Computed values

## monoclinic ZnNi2Co3Si9 (space group C2/c, monoclinic), far pair
DFT-HSE06 results
electronic density of states near the Fermi level (within about 0.4 eV): 0.231 states/eV per atom